Simulation summary

At the r²SCAN+rVV10//rev-vdW-DF2 level, Ir(100): cyclo[C(CH2O)CHCHCHCH]* → cyclo[C(CHO)CHCHCHCH]* + H* (remark: not checked against measurements) shows a reaction energy (each species adsorbed separately) of -0.11 eV. At the rev-vdW-DF2//r²SCAN+rVV10 level, the etch step (*Ge)SiF3 + HF(g) + H2O(g) → *GeH + H2O(g) + SiF4(g) (HF breaking the last Si-Ge back bond, with H2O as the proton's relay) on H/Ge(111) at a coverage of one H on every top-layer Ge atom (simulation cell of 1.25 nm²) (remark: not checked against measurements; other bonds change too) shows a reaction energy (from the separated reactants to the separated products) of -0.92 eV, a reaction energy (from the separated reactants to the adsorbed products, before desorption) of -1.30 eV and a desorption energy of both gaseous products of 0.38 eV. At the rev-vdW-DF2 level, the reaction CH3OH* → CH2OH* + H* on Ru(0001) precovered with 1.9 (MeCp) per nm² (1.59 nm² cell) (remark: not checked against measurements) shows a reaction energy (each species adsorbed separately) of -0.38 eV. According to r²SCAN+rVV10//rev-vdW-DF2, Rh–CH3C(O)CHC(CH2)O bond cleavage in Rh(CH3C(O)CHC(CH2)O)(CO)2*, yielding Rh(CO)2* and CH3C(O)CHC(CH2)O*, on Rh(100) (remark: this method puts whole depositions too far uphill) has a reaction energy (each species adsorbed separately) of -0.13 eV. At the rev-vdW-DF2//r²SCAN+rVV10 level, the reaction Br* + H* → HBr(g) (recombinative desorption) at the two atoms of one dimer (Si-Br and Si-H) on 2×1-reconstructed 3C-SiC(001) surface, otherwise fully H-terminated (A = 1.52 nm² per surface cell) (remark: not checked against measurements) shows a reaction energy (to the separated products) of 3.62 eV. At the HSE06-D3(BJ)//r²SCAN+rVV10 level, the reaction O-H* + NbCl5 → O-NbCl4* + HCl (first ligand exchange) on hydroxylated monoclinic HfO2(-111), with 2.3 terminal OH and 2.3 bridging OH per nm² (1.31 nm² cell) (remark: not checked against measurements; a surface atom is also pulled from its site; other bonds change too) shows a reaction energy (from the separated reactants to the separated products) of -1.89 eV and a desorption energy of the gaseous product of 0.67 eV. According to rev-vdW-DF2//r²SCAN+rVV10, the reaction N-SiHCl2* + H → N-SiCl2* + H2 (hydrogen abstraction by a radical; following N-H* + SiHCl3 → N-SiHCl2* + HCl; the grafted Si is bonded to one NH of the surface) on β-Si3N4(0001) with 6.0 NH2 and 6.0 NH per nm² (1.50 nm² cell) (remark: not checked against measurements) has a reaction energy (from the separated reactants to the separated products) of -0.84 eV, a reaction energy (from the separated reactants to the adsorbed products, before desorption) of -0.90 eV and a desorption energy of the gaseous product of 0.05 eV. At the r²SCAN+rVV10//rev-vdW-DF2 level, cyclo[CH(SiCl2)CHCHCHCH]* → cyclo[CH(SiCl)CHCHCHCH]* + Cl* on Si/Ti-terminated Ti5Si3(0001) (remark: not checked against measurements; run without spin, with rev-vdW-DF2's change with spin added; the program warned about an electronic state) shows a reaction energy (each species adsorbed separately) of -1.20 eV. According to rev-vdW-DF2, the elementary step Al(CH3)2Cl2* → Al(CH3)Cl2* + CH3* on the Al-terminated D0₂₃-ZrAl3(110) slab (remark: this method puts whole depositions too far uphill) has a reaction energy (each species adsorbed separately) of -0.44 eV. According to RPBE//rev-vdW-DF2, Ti(CH3)Cl3* + SiH3* → Ti(CH3)Cl2* + SiH3Cl* on Si/Ti-terminated C54-phase TiSi2(131), indexed in the a < b < c setting (remark: this method puts whole depositions too far uphill) has a reaction energy (each species adsorbed separately) of 0.00 eV. At the RPBE//rev-vdW-DF2 level, the surface reaction NiCl2(ads) → NiCl(ads) + Cl(ads) on Al/Ni-terminated NiAl(110) initially covered with 12.8 H adatoms per nm² (in-plane cell area 0.94 nm²) (remark: this method puts whole depositions too far uphill; the layer rearranges into a higher form than its reference, and a lower one may exist) shows a reaction energy (each species adsorbed separately) of -0.17 eV. At the HSE06-D3(BJ)//r²SCAN+rVV10 level, the reaction InCl3(g) → InCl2* + Cl* (dissociative adsorption) at neighbouring atoms of two dimers in one row (bare Si and bare Si) on 2×1-reconstructed Si(001), otherwise H-terminated (A = 2.36 nm² per surface cell) (remark: not checked against measurements) shows a reaction energy (from the separated reactants to the product) of -3.45 eV. According to r²SCAN+rVV10//rev-vdW-DF2, the reaction CH2CN* → CHCN* + H* on Co/Si-terminated CoSi2(110) (remark: not checked against measurements) has a reaction energy (each species adsorbed separately) of -0.17 eV. According to HSE06-D3(BJ)//r²SCAN+rVV10, the ligand transfer F* + SiF3Cl → Cl* + SiF4, which hands Cl to a top Ga atom (originally bonded to 3 F and 2 O) on fluorinated β-Ga2O3(010) with 11.6 F/nm² (surface area of 1.37 nm² per cell) (remark: not checked against measurements; the ligand ends on another atom; the surface is metastable, as it has a lower form) has a reaction energy (from the most strongly bound state found to the separated products) of 0.52 eV. According to r²SCAN+rVV10, the reaction Zn-O + NH3 → Zn-NH2 + H-O of one molecule with one Zn-O bond in a-InGaZnO4 (typical site, 1.97 Å Zn–O bond between the attacked Zn (bonded to 5 O) and the leaving O (bonded to 1 Ga, 1 Zn and 1 In, at 99° and 126° to the bond)) (remark: this method missed its lab check on reaction energies; a learned potential made the glass; other bonds change too; the search is unsure in glasses with a metal; the attacked bond doesn't fully break) has a reaction energy (from the free gas and the empty glass, negative if favourable) of 1.37 eV. According to rev-vdW-DF2, the reaction Si2H6* → SiH3SiH2* + H* on Co/Si-terminated CoSi(100) precovered with 3.2 Me-amd per nm² (1.56 nm² cell, Me-amd: N,N'-dimethylacetamidinate) (remark: not checked against measurements; it may split as it lands; the layer rearranges into a lower form than its reference; the layer has a lower arrangement that the search missed) has a reaction energy (each species adsorbed separately) of -0.03 eV.